Q: What does r2SCAN ΔSCF on r2SCAN+rVV10 geometries give for an O atom (in C6H17HfN2O2; bonded to O and Hf) of the adsorbed product of the step O-Hf(NEtMe)3* + H2O2 → O-Hf(NEtMe)2(OOH)* + HNEtMe (earlier: Hf(NEtMe)4 binds at O-H and loses NEtMe as HNEtMe) on (101) face of alpha-cristobalite SiO2 carrying 4.9 hydroxyls per square nanometre as single silanols (areal coverage of 0.61 per square nanometer) (remark: its lab check passed, but had no case like this; the product may have lower forms; less sure, as electrons probably drifted into a level that the hole pulls down)?
A: The BE(O 1s) relative to E_vac of the surface prior to adsorption (single-line experimental calibration) is 537.52 eV, the O 1s binding energy shift relative to the substrate peak is -0.45 eV and the final-state term of ΔE_B(O 1s) relative to the substrate peak is -0.77 eV.